{"compound": "Tl3BiCl6", "space_group": "P42/m", "method": "r2SCAN+rVV10", "crystal density [g/cm3]": 5.92, "cohesive energy of the solid [eV/atom]": 3.00}
{"compound": "Li3AuO4", "space_group": "Cmmm", "method": "hybrid DFT (HSE06)", "calculated VBM–CBM gap [eV]": 1.12}
{"compound": "trigonal NaTi2Se3", "space_group": "P-3m1", "method": "DFT (r2SCAN)", "magnetization M [μB per atom]": 0.00}
{"compound": "LaAgAu", "space_group": "I4mm", "method": "DFT (r2SCAN)", "calculated VBM–CBM gap [eV]": 0.00}
{"compound": "cubic Co3Si", "space_group": "Fm-3m", "system": "non-spin-polarized", "method": "DFT (r2SCAN)", "volume [A^3/atom]": 10.2}
{"compound": "hexagonal GdMg6Rh3", "space_group": "P6/mmm", "method": "DFT (r2SCAN)", "largest atom-resolved magnetic moment [μB]": 7.46, "μ_0M_s [T]": 0.00, "absolute spin polarisation at the Fermi level [%]": 0.0, "ferromagnetic stabilization energy relative to the lowest competing magnetic order [meV per magnetic atom]": -6}
{"compound": "cubic Mn2ZrSn", "space_group": "Fm-3m", "method": "DFT (r2SCAN)", "magnetization M [μB per atom]": 1.51}
{"compound": "tetragonal Ni2(AsO4)F", "space_group": "I4_1/amd", "method": "PBE+U", "volume [A^3/atom]": 12.5}